| Compound | System | Method | Remark | Result |
|---|---|---|---|---|
| adsorbed Rh(CH2CHCH2)(CO)2 on Rh(211) with preadsorbed O at 7.5 atoms/nm² | lateral cell area: 1.07 nm² | optB88-vdW//rev-vdW-DF2 | the same calculation in rev-vdW-DF2 missed its lab check on clean surfaces; the layer rearranges into a higher form than its reference, and a lower one may exist | adsorbate binding energy (negative = attractive) -2.30 eV |
| Ti-site Nb in amorphous TiSi | mean of the per-site values | r2SCAN | not checked against measurements; a learned potential made the glass | E_sub with μ_Nb and μ_Ti set to the bulk elements 0.29 eV |
| wet-etch step in which HCl in water breaks the Al-As bond of the AlAs cluster model AlCl2(H2O)-AsH2 | reactants plus 3 explicit H2O, preformed etchant complex conc. 1 M, incoming group attaches to the metal first | PBE0-D3(BJ)/SMD//B3LYP-D4 | this method missed its lab check; the vibrations don't confirm a saddle; includes the metal's uptake of water; the metal may hold too few waters | G(TS3, Al-As breaking) − ΣG(isolated reactants) at 25 °C -38.6 kJ/mol |
| HCOOH(ads) → CHOH(ads) + O(ads) on Mo(110) at a PF3 precoverage of 3.6 nm⁻² | lateral cell area: 1.12 nm² | optB88-vdW//rev-vdW-DF2 | not checked against measurements | reaction energy E_rxn, non-interacting separate adsorbates -1.19 eV |